First-principles data

Crystal; Symmetry; System; Method; Remark; Result
ZrPtSi; Pnma, No. 62; As at infinite dilution; r2SCAN; it replaces Si; "heat of solution at saturation 0.35 eV; change of volume 2.7 Å³ per solute atom"
BaAg2As2(001) slab; I4/mmm, No. 139; terminated by a half layer of Ba, with As beneath; r2SCAN; -; tensile surface stress averaged over directions 0.6 N/m
HfAs8O18; C2/c; Cl on O's site, site 8f at 0.2 0.44 0.56; HSE06; -; "transition level above valence band (+1/-1) 2.45 eV; transition level below conduction band (+1/-1) 2.69 eV"
PbTi2O6(001) slab; C2/m, No. 12; O-terminated, with Pb beneath, from the bulk band edges; HSE06; -; electron affinity 5.68 eV
B8 magnesium telluride; -; H in an interstitial position (H_i), optimal growth conditions for forming the defect; r2SCAN+rVV10 with HSE06 band edges; -; "formation energy with Fermi level at valence band top (charge +1) 1.17 eV; formation energy with Fermi level at valence band top (charge -1) 3.93 eV"
ZnTe (zinc telluride); F-43m, No. 216; vacancy-Al pair (VTe–AlZn); r2SCAN; "the host may rearrange around Al_Zn–v_Te(0); Al_Zn–v_Te can rearrange into a lower defect"; metastable transition level above valence band (+1/0) 1.21 eV
La3CuSnSe7; P6_3, No. 173; -; r2SCAN+rVV10; -; calculated least direct gap with spin-orbit coupling 1.55 eV
Ta4Rh5Sb5(110) slab; I-4, No. 82; terminated by a half layer of Sb, with Rh beneath, from the bulk band edges; HSE06; -; ionization energy 4.95 eV
Tl2HfSe3; P2_1/m, No. 11; Tl vacancy defect (VTl), 2e site (0.06, 0.25, 0.16); r2SCAN+rVV10 with HSE06 band edges; -; transition level above valence band (0/-1) 0.01 eV
HfO2 (hafnium dioxide); Pca2_1, No. 29; H-Ta pair (H_i–Ta_Hf); HSE06; shallow levels aren't counted; highest stable charge 2 e
SrCu(OH)4·H2O(10-1) slab; P2/c, No. 13; H-terminated, with a half layer of O and Cu beneath, from the bulk band edges; r2SCAN; -; electron affinity 3.07 eV
Mg5Rh4Au; P4/mmm; (001) surface, ending in Mg over Rh; r2SCAN; -; work function 3.16 eV